Calculated properties

DFT-HSE06 gives the (001) Ba(PF6)F surface (No. 2) (outermost layer a half-occupied layer of F, subsurface F and F, from the bulk band edges) an ionization potential of 9.50 eV.
DFT-HSE06 predicts that the (001) ordered AgSn0.5Si0.5Te2 surface (No. 42) (outermost layer a half-occupied layer of Ag, subsurface 2 Te, from the bulk band edges) has an ionization potential of 4.98 eV.
DFT-r2SCAN gives the (10-10) Cs3B6H12Se4Br surface (No. 186) (outermost layer 2 H, subsurface Se, B, a half-occupied layer of H, B2H2 and Se, from the bulk band edges) an ionization potential of 6.75 eV.
DFT-HSE06 predicts that the (011) LaMnTeO6 surface (No. 15) (outermost layer 2 O, subsurface 2 O and MnTe, from the bulk band edges) has an ionization potential of 6.75 eV.
DFT-HSE06 gives the (001) Cu9O2(PO4)4(OH)2 surface (No. 2) (outermost layer O (out of CuO), subsurface CuO, P (out of OP), a half-occupied layer of O, a half-occupied layer of O, O (out of OP), H, Cu, Cu (out of CuO) and O, from the bulk band edges) an ionization potential of 8.03 eV.
r2SCAN+rVV10 predicts that the (010) ZnWO4 surface (No. 15) (outermost layer 2 O, subsurface Zn, from the bulk band edges) has an ionization potential of 7.90 eV.
DFT-HSE06 gives the (110) surface of Ca3N2 (Ia-3) (ending in Ca2N over Ca2N2, from the bulk band edges) an ionization potential of 3.44 eV.
r2SCAN+U predicts that the (111) Sr2CoSbO6 surface (No. 12) (outermost layer 2 O, subsurface O, from the bulk band edges) has an ionization potential of 6.53 eV.